DFT-r2SCAN predicts that rhombohedral K4Au7Ge2 (#166) has a Fermi-level DOS projected onto Au 5d orbitals (per eV per Au atom) of 0.050, a Fermi-level DOS projected onto Ge 4s orbitals (per eV per Ge atom) of 0.10 and a Fermi-level DOS projected onto Ge 4p orbitals (per eV per Ge atom) of 0.30.
DFT-r2SCAN gives orthorhombic Ba2ZnGa2 (#71) a Fermi-level DOS projected onto Ba 5d orbitals (per eV per Ba atom) of 0.64, a Fermi-level DOS projected onto Zn 3d orbitals (per eV per Zn atom) of 0.012, a Fermi-level DOS projected onto Ga 4s orbitals (per eV per Ga atom) of 0.017 and a Fermi-level DOS projected onto Ga 4p orbitals (per eV per Ga atom) of 0.57.
DFT-r2SCAN predicts that NaPt2Ga2 (P4/mbm) has a Fermi-level DOS projected onto Pt 5d orbitals (per eV per Pt atom) of 0.22, a Fermi-level DOS projected onto Ga 4s orbitals (per eV per Ga atom) of 0.039 and a Fermi-level DOS projected onto Ga 4p orbitals (per eV per Ga atom) of 0.29.
r2SCAN+rVV10 gives monoclinic RuRhSb6 (#12) a Fermi-level DOS projected onto Ru 4d orbitals (per eV per Ru atom) of 0.87, a Fermi-level DOS projected onto Rh 4d orbitals (per eV per Rh atom) of 0.14, a Fermi-level DOS projected onto Sb 5s orbitals (per eV per Sb atom) of 0.010 and a Fermi-level DOS projected onto Sb 5p orbitals (per eV per Sb atom) of 0.38.
r2SCAN+rVV10 gives orthorhombic stannous sulfide (#38) a Fermi-level DOS projected onto Sn 5s orbitals (per eV per Sn atom) of 0.016, a Fermi-level DOS projected onto Sn 5p orbitals (per eV per Sn atom) of 0.033 and a Fermi-level DOS projected onto S 3p orbitals (per eV per S atom) of 0.026.
DFT-r2SCAN gives α-ThNi2P2 a Fermi-level DOS projected onto Th 6d orbitals (per eV per Th atom) of 0.27, a Fermi-level DOS projected onto Th 5f orbitals (per eV per Th atom) of 0.29, a Fermi-level DOS projected onto Ni 3d orbitals (per eV per Ni atom) of 0.53 and a Fermi-level DOS projected onto P 3p orbitals (per eV per P atom) of 0.32.
DFT-r2SCAN gives tetragonal CrNiPdPt (#119) a Fermi-level DOS projected onto Cr 3d orbitals (per eV per Cr atom) of 0.87, a Fermi-level DOS projected onto Ni 3d orbitals (per eV per Ni atom) of 1.21, a Fermi-level DOS projected onto Pd 4d orbitals (per eV per Pd atom) of 0.57 and a Fermi-level DOS projected onto Pt 5d orbitals (per eV per Pt atom) of 0.65.
DFT-r2SCAN gives NiAs-type iron monoantimonide a Fermi-level DOS projected onto Fe 3d orbitals (per eV per Fe atom) of 0.71, a Fermi-level DOS projected onto Sb 5s orbitals (per eV per Sb atom) of 0.031 and a Fermi-level DOS projected onto Sb 5p orbitals (per eV per Sb atom) of 0.19.
DFT-r2SCAN predicts that TiNb7 (I4/mmm) has a Fermi-level DOS projected onto Ti 3d orbitals (per eV per Ti atom) of 1.95 and a Fermi-level DOS projected onto Nb 4d orbitals (per eV per Nb atom) of 1.29.
r2SCAN+rVV10 predicts that monoclinic ThTe2Cl2 (#12) has a Fermi-level DOS projected onto Th 6d orbitals (per eV per Th atom) of 0.092, a Fermi-level DOS projected onto Th 5f orbitals (per eV per Th atom) of 0.091, a Fermi-level DOS projected onto Te 5s orbitals (per eV per Te atom) of 0.022, a Fermi-level DOS projected onto Te 5p orbitals (per eV per Te atom) of 0.36 and a Fermi-level DOS projected onto Cl 3p orbitals (per eV per Cl atom) of 0.005.
DFT-r2SCAN gives orthorhombic YMg2 (#62) a Fermi-level DOS projected onto Y 4d orbitals (per eV per Y atom) of 1.42.
DFT-r2SCAN gives orthorhombic Nb3WMn4 (#47) a Fermi-level DOS projected onto Nb 4d orbitals (per eV per Nb atom) of 0.27, a Fermi-level DOS projected onto W 5d orbitals (per eV per W atom) of 0.42 and a Fermi-level DOS projected onto Mn 3d orbitals (per eV per Mn atom) of 0.37.